Calculated properties

Crystal, Symmetry, Functional, Remark, mh* (harmonic average over directions) [m_e]
PZT 50/50, #25, DFT-r2SCAN, doubtful, 0.540